With rev-vdW-DF2, we obtain for a 2D slab of monoclinic InSe (C2/m) (layer count 2) an ionization energy of 5.61 eV. With DFT-PBE, we obtain for the (001) surface plane of orthorhombic HfTiSi (Cmcm) (thickness t = 10.7 Å) an E_vac − EF of 3.47 eV.